Calculated properties

Formula; Theory; Remark; Reaction energy E_rxn, non-interacting separate adsorbates [eV]
surface reaction CH3CH_ads → CH3_ads + CH_ads over Rh(211); RPBE//rev-vdW-DF2; not checked against measurements; -0.11